DFT results

Within r2SCAN, an O atom (bonded to 1 In, 1 Ga and 2 Zn; 2.83 Å from the defect) at an O vacancy (charge +2; the missing O was bonded to 4 In; nearest metals In at 2.3 Å, In at 2.3 Å, In at 2.6 Å, In at 2.6 Å and In at 3.3 Å) in amorphous phase of In-Ga-Zn-O with 4:2:3 cation stoichiometry (remark: such values missed their lab check; a learned potential made the glass) is found to have a quadrupole coupling C_Q of ¹⁷O of -3.32 MHz and a field-gradient asymmetry η of 0.52.

An O atom (bonded to 3 In at 2.05 to 2.10 Å) in amorphous InGaZnO₄ generated with a cooling rate of 270 K/ps (defect-free quenched configuration #1) was studied in LAK on r2SCAN geometries (remark: such values missed their lab check; a learned potential made the glass), where its quadrupole coupling C_Q of ¹⁷O equals 3.74 MHz.

Within r2SCAN with semicore states, an O atom (bonded to 2 Ga at 1.80 to 1.81 Å) in amorphous Ga-Zn-O with Ga:Zn = 1:1 (defect-free quenched configuration #1) (remark: such values missed their lab check; a learned potential made the glass; the sign means little, as η is near 1) is found to have a quadrupole coupling C_Q of ¹⁷O of 4.22 MHz.

Within LAK on r2SCAN geometries, an O atom (bonded to 3 In; 3.94 Å from the defect) at interstitial H (charge -1; as H on metal; nearest metals In at 1.7 Å, Zn at 2.3 Å, Ga at 3.0 Å, In at 3.4 Å and In at 3.4 Å) in amorphous phase of In-Ga-Zn-O with 2:1:1 cation stoichiometry (remark: such values missed their lab check; a learned potential made the glass; usually not the lowest form at this charge) is found to have a quadrupole coupling C_Q of ¹⁷O of 4.01 MHz.